DFT results

Within DFT-HSE06, polar orthorhombic (Pca21) ZrO2 with Se on 1.56% of the anion sites (stress-free, Zr32O63Se cell) is found to have a mean static dielectric constant at fixed strain of 25.7, an ε11^S (static, a = long axis) of 21.9, a constant-strain static dielectric constant, b-axis component of 27.8 and a static dielectric constant parallel to the polarization axis c at constant strain of 27.4.